Computed values

SrCa2PbO in P4/mmm | PW91 (remark: doubtful: it includes the strain energy of another functional's geometry) | mixing energy relative to Sr3PbO and Ca3PbO in the Pm-3m structure 21.44 meV per atom
ZrSnS2Se2 in Pm, point defect S(Se)⁰ (next to 2 Sn and 1 Zr), supercell of 24 atoms | DFT (LDA) (remark: doubtful) | near-Fermi-level density of states (DOS, window half-width ≈ 0.4 eV) 0.193 states/eV per atom
MnNi2Ge2 (001) surface in Cmcm, thickness t = 14.4 Å | PET-MAD-S 1.6 (machine-learned potential) (remark: doubtful) | E_surf 0.85 J/m2
NbW2Mo2 in Fmmm | DFT-PBE | N(EF) 0.480 states/eV per atom
Sr2ZnN2 in I4/mmm, point defect Bi(Sr), site fraction 1/10 | DFT (r2SCAN) | total magnetization of the cell 1 μB | largest local spin magnetic moment μ_spin 0.256 μB
GaAlNP in P3m1 | hybrid DFT (HSE06) | theoretical E_gap 0.00 eV
beta-Ge3N4 in P63/m, (0001) surface, 7.7 Å film | HSE06@PBE | E_vac − E_CBM 4.74 eV
CaNi2Si in P6_3/mmc, point defect Cu(Ni), site fraction 1/16 | DFT-PBEsol | ΔE_sub 0.37 eV
rock-salt TiN in Fm-3m, Mo substituting for Ti, 1 in 16 | optB88-vdW | near-Fermi-level density of states (DOS, window half-width ≈ 0.4 eV) 0.435 states/eV per atom
SnSi2 in I-4m2, point defect Bi(Sn), site fraction 1/10 | DFT-PBEsol | ΔE_sub 1.08 eV
TaW2ReSe8 in Pmm2, point defect Cr(W) (site 1 of 2), site fraction 1/4 | PBE+D3(BJ) | ΔE_sub 0.25 eV
ordered W0.5Mo0.5TeSe in Pm | PBE+D3(BJ) | harmonic mean of the directional hole effective masses 1.428 m₀
ordered W0.5Mo0.5Te2 in C2/m, nanosheet, 3 layers thick | PBE+D3(BJ) | ionization potential 4.62 eV
Pt4Tl2Bi3I3 in Cm, nanosheet, 1 ML | hybrid DFT (HSE06) (remark: doubtful) | ionization potential 5.26 eV
TiCrC2 in R-3m, point defect V(Ti)⁰, supercell of 28 atoms | DFT (LDA) | near-Fermi-level density of states (DOS, window half-width ≈ 0.4 eV) 0.518 states/eV per atom
hexagonal sodium bismuthide (0001) surface in P6_3/mmc, thickness t = 11.2 Å | DFT (r2SCAN) | work function 3.82 eV